First-principles data

Calculations on Zr₂PTe₂ [#166] with vdW-DF3-opt2 yield a density of 6.36 g/cm³, an energy above competing phases of -37 meV/atom and a states at Fermi level of 0.41 per eV per atom.
Calculations on BaMo₂As₂ (barium molybdenum arsenide) [#63] with DFT-r2SCAN yield a density of 7.42 g/cm³, a cohesive energy of 4.24 eV/atom and a states at Fermi level of 0.451 per eV per atom.